At the r2SCAN meta-GGA level, CsK3Au2H6 (space group P-3m1) shows a r2SCAN gap without SOC of 1.67 eV. According to r2SCAN meta-GGA, InAsSe3 (space group Cmc21) has a r2SCAN gap without SOC of 0.97 eV.